Simulation summary

With PBEsol, we obtain for intermetallic ZnLa2 in P4/mmm, No. 123 a ρ0λ within the basal plane of 11.88 10⁻¹⁶ Ω m², a ρ0λ along c of 19.71 10⁻¹⁶ Ω m², a νH of 0.240, a longitudinal acoustic velocity (polycrystalline average) of 3.186 km/s, a S-wave velocity of the polycrystalline material of 1.862 km/s and a Debye temperature from elastic constants of 202.3 K.